DFT results

InMoNb2 [#123] by r²SCAN -> D(E_F) 0.68 per eV per atom